When Ga4AlN5 (space group R3m) is calculated with PET-OMAD-S (machine-learned potential) (remark: without LO-TO splitting), the ω_max(Γ) is 762 1/cm.
When the V-W-Au-Pt compound VWAuPt (space group Pmmm, no. 47) (on the lattice of VWRhPt) is calculated with r²SCAN (remark: without LO-TO splitting), the ω_max(Γ) is 257 1/cm.
We ran PBEsol on Tl2YbCl4 (thallium ytterbium chloride) (space group I4/mmm, no. 139) (on the lattice of Cs2YbCl4) (remark: without LO-TO splitting) and found that its ω_max(Γ) is 243 1/cm.
When L12 Al3Ti is calculated with vdW-DF3-opt1 (remark: without LO-TO splitting), the ω_max(Γ) is 348 1/cm.
We ran PET-OMat-S (machine-learned potential) on CaYC4 (space group Cmmm) (remark: without LO-TO splitting) and found that its ω_max(Γ) is 1767 1/cm.
We ran PET-OMat-S (machine-learned potential) on Pb3Si11 (lead silicide) (space group I-4m2, no. 119) (remark: without LO-TO splitting) and found that its ω_max(Γ) is 458 1/cm.
We ran PBEsol on TiNbW2N4 (space group Pmm2) (remark: without LO-TO splitting) and found that its ω_max(Γ) is 627 1/cm.
When AsBi2PSc4 (space group P2/m, no. 10) (+5.4% shear strain between [010] and [001]) is calculated with PBEsol (remark: without LO-TO splitting), the ω_max(Γ) is 309 1/cm.
We ran SevenNet-l3i5+D3(BJ) (machine-learned potential) on F (space group R-3m, no. 166) (at 2 GPa) (remark: doubtful: it relaxed to a cell whose proportions differ from the given one's by over 8%; without LO-TO splitting) and found that its ω_max(Γ) is 946 1/cm.
When SSe2SnTeZn3 (space group Cm, no. 8) is calculated with PBEsol (remark: without LO-TO splitting), the ω_max(Γ) is 286 1/cm.
When Al3As4Ga2InSb2 (space group Cm, no. 8) (-1.5% uniaxial strain along [100]) is calculated with PET-OMAD-S (machine-learned potential) (remark: without LO-TO splitting), the ω_max(Γ) is 350 1/cm.
When the Ni-Ag-Al compound NiAgAl (space group Cmcm, no. 63) is calculated with r²SCAN (remark: doubtful: it relaxed to a cell whose proportions differ from the given one's by over 8%; without LO-TO splitting), the ω_max(Γ) is 345 1/cm.
We ran LDA on B2 RhAl (space group Pm-3m) (-1% biaxial strain in the (111) plane) (remark: without LO-TO splitting) and found that its ω_max(Γ) is 312 1/cm.
When the Mn-Co-Al compound MnCo2Al3 (space group P4/mmm, no. 123) is calculated with PBEsol (remark: without LO-TO splitting), the ω_max(Γ) is 412 1/cm.
We ran PBEsol on In4NAs3 (space group R3m) (remark: without LO-TO splitting) and found that its ω_max(Γ) is 485 1/cm.
We ran MACE-MPA-0 (machine-learned potential) on YTiO (yttrium titanium oxide) (space group P4/nmm, no. 129) (remark: without LO-TO splitting) and found that its ω_max(Γ) is 306 1/cm.
We ran PBEsol on IrIn2 (space group I4/mcm) (remark: without LO-TO splitting) and found that its ω_max(Γ) is 203 1/cm.
We ran PBEsol on the Hf-Ti-Mn-Al compound Hf2TiMnAl3 (space group P6mm, no. 183) (-2% uniaxial strain along [11-20]) (remark: without LO-TO splitting) and found that its ω_max(Γ) is 524 1/cm.
When HfTiSi (hafnium titanium silicide) (space group P4/nmm, no. 129) is calculated with PET-OMat-S (machine-learned potential) (remark: without LO-TO splitting), the ω_max(Γ) is 339 1/cm.
We ran PET-OMat-S (machine-learned potential) on Ta2NbHfN4 (tantalum niobium hafnium nitride) (space group Pmm2, no. 25) (remark: without LO-TO splitting) and found that its ω_max(Γ) is 589 1/cm.
When hcp Co (space group P63/mmc) (+2% uniaxial strain along [1-100]) is calculated with HSEsol (remark: doubtful: the result may have an error that comes from the set-up or the analysis; without LO-TO splitting), the ω_max(Γ) is 186 1/cm.
We ran PET-OMAD-S (machine-learned potential) on C5Si4Ti (space group I-4m2, no. 119) (remark: without LO-TO splitting) and found that its ω_max(Γ) is 870 1/cm.
When chalcopyrite AgSe2Tl is calculated with AM05 (remark: without LO-TO splitting), the ω_max(Γ) is 176 1/cm.
When Pt4AlGa3Ge4 (platinum aluminum gallium germanide) (space group P-43m, no. 215) (+2% uniaxial strain along [001]) is calculated with PBEsol (remark: without LO-TO splitting), the ω_max(Γ) is 277 1/cm.